fcc Cu Σ3(111)[1-10] symmetrical tilt grain boundary with Mo solute, one solute atom per 0.66 nm² by r2SCAN meta-GGA (remark: not checked against measurements) => free-surface segregation energy, ΔE$_{seg}$^FS, relative to substitutional solute in bulk Cu, for the lowest-energy site on either fracture surface (negative = segregation favored) 0.01 eV
Zn segregant at the Ta-terminated Cu(111)/WC-type TaN(0001) coincidence interface, one solute atom per 0.66 nm², matched at 4:3 surface cells, rotated by 30°, TaN strained by -0.6% and -0.6% by r2SCAN meta-GGA (remark: not checked against measurements; an idealized interface, with no sites tried inside the TaN; the host has moments that may be an artifact; the conductor would break within itself first) => solute free-surface segregation energy, Cu fracture surface vs bulk Cu substitutional site (negative if favourable) -0.25 eV